DFT results

When dicobalt hexacarbonyl tert-butylacetylene adsorbed on amorphous Si3N4 with 4.3 NH2 and 4.3 NH per nm² (molecularly adsorbed at 0.43 per nm²) is calculated with r2SCAN+rVV10 (remark: one small patch, and a learned potential made the glass; the surface is metastable, as it has a lower form), the minimum nonbonded H(ads)···H(surf) distance is 2.06 Å and the largest change in Co-C bond length on adsorption is 0.014 Å.
We ran r2SCAN+rVV10 on atomic H adsorbed on 4H-SiC(0001), with one OH on each top Si atom (adsorbate density 1.02 nm^-2) (remark: an idealized termination) and found that its minimum nonbonded H(ads)···H(surf) distance is 2.33 Å.
We ran r2SCAN+rVV10 on SiH3(NMe2) adsorbed on Si(111), with one H on each top Si atom (coverage 0.87 per nm², intact) and found that its minimum nonbonded H(ads)···H(surf) distance is 2.38 Å.